At the r2SCAN+rVV10 level, monoclinic Ta₃Ir₃Bi₂ (space group P2₁/m, no. 11) shows a density of 15.92 g/cm³, an energy above competing phases of 58 meV/atom, a cohesive energy of 7.04 eV/atom and a states at Fermi level of 0.63 per eV per atom. According to r²SCAN, monoclinic Sr₂ScRuO₆ (space group P2₁/c, no. 14) has a density of 5.48 g/cm³, an energy above competing phases of -70 meV/atom and a cohesive energy of 5.87 eV/atom.